Simulation summary

Compound, Method, Remark, Energy of mixing from BaBiO3 and BaSbO3 in the R-3 structure [meV/atom]
rhombohedral double perovskite BiBa2SbO6, HISS, doubtful: the cell and its end members may not have kept one structure, -163.3